## molybdenum mononitride (MoN) in P63/mmc, bismuth incorporated on the molybdenum sublattice (site 2 of 2), 1 in 16
RPBE results
average DOS within approximately ±0.4 eV of the Fermi level: 0.433 states/eV per atom